{"compound": "trigonal Sb₂Te₃ (diantimony tritelluride)", "space_group": "P-3m1, No. 164", "method": "rVV10", "formation enthalpy [eV per atom]": -0.11, "lab value": "Sb2Te3 (rhombohedral, R-3m): formation enthalpy = -56.5 kJ/mol (298 K)"}
{"compound": "tetragonal AlFe₃Si₂", "space_group": "P4/mmm, No. 123", "method": "MACE-MPA-0 (machine-learned potential)", "formation enthalpy [eV per atom]": -0.48}
{"compound": "Pd2NiGe4", "space_group": "R-3m", "method": "PBEsol", "formation enthalpy [eV per atom]": -0.29}
{"compound": "monoclinic In₂O₃ (diindium trioxide)", "space_group": "C2/m, No. 12", "method": "LDA", "remark": "doubtful: it includes the strain energy of another functional's geometry", "formation enthalpy [eV per atom]": -1.81, "lab value": "In2O3 (Ia-3): formation enthalpy = -930.9 kJ/mol (298 K)"}
{"compound": "tetragonal Zr₈La", "space_group": "I4/mmm, No. 139", "method": "HSE06", "remark": "doubtful: it includes the strain energy of another functional's geometry", "formation enthalpy [eV per atom]": 0.15}
{"compound": "ScHf2Zr4", "space_group": "R-3m", "method": "HSE06", "remark": "doubtful: it includes the strain energy of another functional's geometry", "formation enthalpy [eV per atom]": 0.01}
{"compound": "trigonal Hf₉Mg₂CaN₃", "space_group": "P-3m1, No. 164", "method": "HSE06", "remark": "doubtful: it includes the strain energy of another functional's geometry", "formation enthalpy [eV per atom]": -0.55}
{"compound": "Zr3O2Se3Te", "space_group": "Cm", "method": "HSE06+D3(BJ)", "remark": "doubtful: it includes the strain energy of another functional's geometry", "formation enthalpy [eV per atom]": -1.96}
{"compound": "monoclinic CoTeBr", "space_group": "C2/m, No. 12", "system": "2D sheet, 1-layer-thick film", "method": "r2SCAN+rVV10", "formation enthalpy [eV per atom]": -0.35}
{"compound": "InGaSSe", "space_group": "Pmn21", "method": "HSE06", "remark": "doubtful: it includes the strain energy of another functional's geometry", "formation enthalpy [eV per atom]": -0.59}
{"compound": "monoclinic Sc₃As₂Se", "space_group": "C2/c, No. 15", "method": "vdW-DF-cx", "remark": "doubtful: it includes the strain energy of another functional's geometry", "formation enthalpy [eV per atom]": -1.63}
{"compound": "monoclinic Pd₂Pt₈Rh", "space_group": "C2/m, No. 12", "method": "PET-OMAD-S (machine-learned potential)", "formation enthalpy [eV per atom]": -0.03}
{"compound": "GeAsSe", "space_group": "C2/m", "method": "r2SCAN+D3(BJ)", "formation enthalpy [eV per atom]": -0.14}
{"compound": "monoclinic Al₂Ga₂NP₃", "space_group": "Cm, No. 8", "method": "PET-OMAD-S+D3(BJ) (machine-learned potential)", "formation enthalpy [eV per atom]": -0.51}
{"compound": "orthorhombic InRhMg₂", "space_group": "Cmcm, No. 63", "method": "SCAN+rVV10", "remark": "doubtful: it includes the strain energy of another functional's geometry", "formation enthalpy [eV per atom]": -0.44}
{"compound": "monoclinic Al₇Cu₂NiPt₂", "space_group": "Cm, No. 8", "method": "r²SCAN", "formation enthalpy [eV per atom]": -0.50}